| formula | space group | case | functional | result |
|---|---|---|---|---|
| zinc blende ZnS | F-43m | under biaxial strain of -1% in the (001) plane | Stillinger-Weber (force field) | E_strain 1.160 meV/atom; avg. in-plane stress (+ = tension) -0.984 GPa |
| MgZn2O3 | I4/mmm | -2.25% strain along [001], no Poisson relaxation | DFT (PBEsol) | E_strain 5.408 meV/atom |
| Al3BN2P2 | P-4m2 | uniaxial strain ∥ [001]: +1.6% | r2SCAN meta-GGA | E_strain 1.563 meV/atom; uniaxial stress (+ tensile, − compressive) 2.581 GPa |
| GaBP2 | P3m1 | +3% biaxial strain in (0001), no Poisson relaxation | DFT (PBE) | E_strain 21.63 meV/atom; avg. in-plane stress (+ = tension) 6.662 GPa |
| ZnTe | F-43m | +3% biaxial strain in the (001) plane, other dimensions held | r2SCAN meta-GGA | E_strain 16.18 meV/atom; avg. in-plane stress (+ = tension) 2.889 GPa |
| rhombohedral aluminium carbide | - | uniaxial strain ∥ [0001]: +0.75% | PET-OMat-S (machine-learned potential) | E_strain 0.643 meV/atom; uniaxial stress (+ tensile, − compressive) 2.444 GPa |
| BeZn2S3 | P3m1 | under biaxial strain of +2% in the (10-10) plane | PET-OMat-S+D3(BJ) (machine-learned potential) | E_strain 6.622 meV/atom; avg. in-plane stress (+ = tension) 2.979 GPa |
| cuprite copper(I) oxide | - | +1.5% strain along [001], no Poisson relaxation | rigid-ion Morse (force field) | E_strain 0.945 meV/atom; uniaxial stress (+ tensile, − compressive) 1.540 GPa |